Calculated properties

| Compound | Symmetry | Method | Result |
|---|---|---|---|
| GaCeTe2 | P21/m, monoclinic | r2SCAN+rVV10 | tellurium 5s occupation number per atom 1.6; DOS-weighted average of E − E_VBM over occupied Te 5s states -11.03 eV; tellurium 5p occupation number per atom 4.3; DOS-weighted average of E − E_VBM over occupied Te 5p states -2.50 eV |
| FeCu2 | I4/mmm | r2SCAN | iron 3d occupation number per atom 6.7; occupied Fe 3d band center relative to the Fermi level -2.86 eV; copper 3d occupation number per atom 9.8; occupied Cu 3d band center relative to the Fermi level -3.17 eV |
| CeRb2Br4Cl2 | C2/m, monoclinic | r2SCAN+rVV10 | rubidium 4p occupation number per atom 6.0; DOS-weighted average of E − E_VBM over occupied Rb 4p states -9.11 eV; cerium 5d occupation number per atom 2.1; cerium 4f occupation number per atom 1.0; DOS-weighted average of E − E_VBM over occupied Ce 4f states -0.78 eV; bromine 4p occupation number per atom 5.4 |
| CuPtZr2 | Amm2, orthorhombic | r2SCAN | zirconium 4d occupation number per atom 3.1; occupied Zr 4d band center relative to the Fermi level -2.36 eV; platinum 5d occupation number per atom 8.8; occupied Pt 5d band center relative to the Fermi level -4.34 eV; copper 3d occupation number per atom 9.6; occupied Cu 3d band center relative to the Fermi level -3.57 eV |
| CoZr3Ge2 | Pnma, orthorhombic | r2SCAN | zirconium 4d occupation number per atom 3.1; occupied Zr 4d band center relative to the Fermi level -2.02 eV; cobalt 3d occupation number per atom 7.9; occupied Co 3d band center relative to the Fermi level -2.04 eV; germanium 4s occupation number per atom 1.3; occupied Ge 4s band center relative to the Fermi level -9.11 eV |
| BiCu6Se6 | Pnma | r2SCAN | bismuth 6s occupation number per atom 1.9; occupied Bi 6s band center relative to the Fermi level -10.99 eV; bismuth 6p occupation number per atom 2.4; copper 3d occupation number per atom 9.7; occupied Cu 3d band center relative to the Fermi level -2.38 eV; selenium 4p occupation number per atom 4.7 |
| GaInAu2Sr | I-4m2, tetragonal | r2SCAN | gallium 4s occupation number per atom 1.4; occupied Ga 4s band center relative to the Fermi level -6.01 eV; gallium 4p occupation number per atom 2.4; occupied Ga 4p band center relative to the Fermi level -3.14 eV |
| CrBeCsSe3 | Cmcm, orthorhombic | r2SCAN+rVV10 | cesium 5p occupation number per atom 6.0; DOS-weighted average of E − E_VBM over occupied Cs 5p states -8.52 eV; chromium 3d occupation number per atom 4.7; DOS-weighted average of E − E_VBM over occupied Cr 3d states -2.02 eV; selenium 4p occupation number per atom 4.7; DOS-weighted average of E − E_VBM over occupied Se 4p states -2.45 eV |
| AuHg2KCl8 | P-1, triclinic | r2SCAN+rVV10 | chlorine 3p occupation number per atom 5.5; DOS-weighted average of E − E_VBM over occupied Cl 3p states -1.64 eV |
| AuCs6H4 | Cmcm, orthorhombic | r2SCAN+rVV10 | cesium 5p occupation number per atom 6.0; occupied Cs 5p band center relative to the Fermi level -10.93 eV; gold 5d occupation number per atom 9.9; occupied Au 5d band center relative to the Fermi level -4.48 eV; hydrogen 1s occupation number per atom 1.6; occupied H 1s band center relative to the Fermi level -3.10 eV |
| Sn2Ni2Nd | P4/nmm, tetragonal | r2SCAN | neodymium 5d occupation number per atom 2.3; occupied Nd 5d band center relative to the Fermi level -2.32 eV; nickel 3d occupation number per atom 8.9; occupied Ni 3d band center relative to the Fermi level -1.77 eV; tin 5s occupation number per atom 1.4; occupied Sn 5s band center relative to the Fermi level -7.85 eV |
| FeAm4OS6 | P63mc | r2SCAN | oxygen 2p occupation number per atom 4.6; occupied O 2p band center relative to the Fermi level -4.50 eV; sulfur 3p occupation number per atom 4.5; occupied S 3p band center relative to the Fermi level -2.93 eV |
| ordered CuTe0.25Se0.75 | Pmn21, orthorhombic | r2SCAN | selenium 4p occupation number per atom 4.8; occupied Se 4p band center relative to the Fermi level -3.20 eV |
| Ti2FeBa4O10 | Cmce, orthorhombic | r2SCAN+U | barium 5p occupation number per atom 5.9; DOS-weighted average of E − E_VBM over occupied Ba 5p states -10.99 eV; iron 3d occupation number per atom 5.9; DOS-weighted average of E − E_VBM over occupied Fe 3d states -3.73 eV; titanium 3d occupation number per atom 2.0; DOS-weighted average of E − E_VBM over occupied Ti 3d states -3.18 eV |
| ZnCaGeO4 | Cmcm, orthorhombic | r2SCAN | zinc 3d occupation number per atom 9.9; DOS-weighted average of E − E_VBM over occupied Zn 3d states -4.38 eV; germanium 4s occupation number per atom 0.5; DOS-weighted average of E − E_VBM over occupied Ge 4s states -6.75 eV; germanium 4p occupation number per atom 1.0; DOS-weighted average of E − E_VBM over occupied Ge 4p states -3.79 eV |
| Al4Cu | I4/m, tetragonal | r2SCAN | copper 3d occupation number per atom 9.7; occupied Cu 3d band center relative to the Fermi level -3.83 eV; aluminum 3p occupation number per atom 2.2; occupied Al 3p band center relative to the Fermi level -4.56 eV |
| Rb3AgI2 | I4/mmm | r2SCAN+rVV10 | rubidium 4p occupation number per atom 6.0; DOS-weighted average of E − E_VBM over occupied Rb 4p states -11.17 eV; silver 4d occupation number per atom 10; DOS-weighted average of E − E_VBM over occupied Ag 4d states -2.77 eV; iodine 5p occupation number per atom 5.7; DOS-weighted average of E − E_VBM over occupied I 5p states -2.24 eV |
| K2InGaO4 | I-4 | r2SCAN | gallium 4s occupation number per atom 0.5; DOS-weighted average of E − E_VBM over occupied Ga 4s states -4.71 eV; gallium 4p occupation number per atom 0.8; DOS-weighted average of E − E_VBM over occupied Ga 4p states -2.47 eV; oxygen 2p occupation number per atom 5.1; DOS-weighted average of E − E_VBM over occupied O 2p states -1.33 eV |
| Ga2Pt2CoMnTi2 | P-4m2, tetragonal | r2SCAN | titanium 3d occupation number per atom 2.9; occupied Ti 3d band center relative to the Fermi level -2.63 eV; manganese 3d occupation number per atom 5.7; occupied Mn 3d band center relative to the Fermi level -2.61 eV; cobalt 3d occupation number per atom 7.8; occupied Co 3d band center relative to the Fermi level -2.69 eV |
| MgNaSb | P4/nmm, tetragonal | r2SCAN+rVV10 | antimony 5s occupation number per atom 1.8; DOS-weighted average of E − E_VBM over occupied Sb 5s states -8.67 eV; antimony 5p occupation number per atom 4.8; DOS-weighted average of E − E_VBM over occupied Sb 5p states -1.70 eV |
| Au3MgSc2 | P-3m1, trigonal | r2SCAN | scandium 3d occupation number per atom 2.0; occupied Sc 3d band center relative to the Fermi level -2.49 eV; gold 5d occupation number per atom 9.6; occupied Au 5d band center relative to the Fermi level -5.15 eV |
| CrB-type SrSi | - | r2SCAN | silicon 3p occupation number per atom 3.6; occupied Si 3p band center relative to the Fermi level -2.57 eV |
| CoZr3Si3 | C2/m, monoclinic | r2SCAN | zirconium 4d occupation number per atom 3.2; occupied Zr 4d band center relative to the Fermi level -2.29 eV; cobalt 3d occupation number per atom 7.9; occupied Co 3d band center relative to the Fermi level -2.23 eV; silicon 3p occupation number per atom 3.0; occupied Si 3p band center relative to the Fermi level -3.57 eV |
| Hg3Au2Ca2 | Cmmm, orthorhombic | r2SCAN | gold 5d occupation number per atom 9.8; occupied Au 5d band center relative to the Fermi level -4.83 eV; mercury 5d occupation number per atom 10; occupied Hg 5d band center relative to the Fermi level -7.46 eV |